According to DFT (r2SCAN), CrV3Se6 [P-1] (at 600 K) has a phonon thermal conductivity of 1.0 W/m-K, a lattice thermal conductivity without isotope scattering of 1.0 W/m-K, a lattice thermal conductivity κL for 100 nm grains of 0.93 W/m-K, a thermal diffusivity due to phonons of 0.52 mm²/s, a CV of 2.00 MJ/(m³ K) and a heat-capacity-weighted anharmonic linewidth (% of frequency) of 6.9.
At the DFT (r2SCAN) level, ZnSrOSe [P63mc] shows a root-mean-square displacement of Sr along one axis at 0 K of 0.043 Å, a root-mean-square displacement of Zn along one axis at 0 K of 0.047 Å, a root-mean-square displacement of O along one axis at 0 K of 0.059 Å and a root-mean-square displacement of Se along one axis at 0 K of 0.043 Å.
According to DFT (r2SCAN), the XPS Y 3d signal of YCeAsO2 [I4mm] (reference: yttrium, in space group 194) has a core-electron binding energy (CEBE) measured from the VB top of 156.72 eV, a core-level shift (CLS) of 0.92 eV, an initial-state contribution to the core-level shift of -0.29 eV and a final-state part of the XPS binding energy shift of 1.22 eV.
According to DFT (r2SCAN), Sr3Be2O5 [P21/c] has a Sr-projected ⟨ωph⟩ of 143 cm^-1, a Be-projected ⟨ωph⟩ of 719 cm^-1 and an O-projected ⟨ωph⟩ of 394 cm^-1.